Simulation summary

Formula & Space group & Case & Functional & Result \\
\hline
In$_3$AlAs$_4$ & No. 6 & lattice fixed to that of In$_3$AlSb$_4$ & DFT-r2SCAN & average nearest-neighbour interatomic distance 2.738 angstrom; average distance from the As site to its 4 nearest neighbors 2.797 angstrom \\
Nb2Pt & I4/mcm & +1.6% biaxial strain in the (001) plane, other dimensions held & DFT-r2SCAN & average nearest-neighbour interatomic distance 2.723 angstrom; smallest first-neighbour distance of niobium 2.783 angstrom; d$_{max}$ from Nb to its first coordination shell 2.821 angstrom \\
Al$_2$CO & No. 115 & ε$_{biax}$ = +4.5% in the (001) plane, all other strains zero & DFT-r2SCAN & average nearest-neighbour interatomic distance 1.986 angstrom; smallest first-neighbour distance of carbon 1.973 angstrom; d$_{max}$ from C to its first coordination shell 1.973 angstrom \\
AgTl$_3$P$_2$Se$_2$ & No. 115 & lattice fixed to that of AgIn$_3$P$_2$Se$_2$ & DFT-r2SCAN & average nearest-neighbour interatomic distance 2.575 angstrom; average distance from the Tl site to its 4 nearest neighbors 2.600 angstrom \\
Ga5P3Sb2 & R3m & +1.6% uniaxial strain along [11-20], other dimensions held & DFT-PBEsol & average nearest-neighbour interatomic distance 2.415 angstrom; smallest first-neighbour distance of gallium 2.350 angstrom; d$_{max}$ from Ga to its first coordination shell 2.649 angstrom \\
TaWSe$_3$S & No. 6 & ε$_{biax}$ = +1.5% in the (001) plane, all other strains zero & r2SCAN+D3(BJ) & average nearest-neighbour interatomic distance 2.500 angstrom; smallest first-neighbour distance of tantalum 2.445 angstrom; d$_{max}$ from Ta to its first coordination shell 2.587 angstrom \\
In$_3$Al$_2$P$_2$As$_3$ & No. 44 & shear strain of +1.5% between the [100] and [001] directions & DFT-HSE06 & average nearest-neighbour interatomic distance 2.509 angstrom; smallest first-neighbour distance of phosphorus 2.411 angstrom; d$_{max}$ from P to its first coordination shell 2.558 angstrom \\
CuC$_2$N$_2$Se$_2$ & No. 2 & lattice fixed to that of CuC$_2$N$_2$S$_2$ & r2SCAN+D3(BJ) & average nearest-neighbour interatomic distance 1.436 angstrom; mean first-shell distance ⟨R⟩ for the Se site 1.775 angstrom \\